DFT results

Formula  Symmetry  System  Method  Result
K2BaIrO4  I-4m2  under biaxial strain of +1% in the (001) plane  M06-SX  magnetic moment 0.00 μB/atom
Zr3Ru3Ge2Si  P-62m  -  HSE06  formation energy -1.04 eV/atom
Mg2MnBr6  R-3  -  PBEsol+DMFT  largest lasting moment of a d shell in the paramagnet 4.867 μB; largest instantaneous moment of a d shell 4.881 μB
W4Se5S3  Cm  -  r2SCAN+D3(BJ)  hole mass (harmonic mean over directions) 0.765 m_e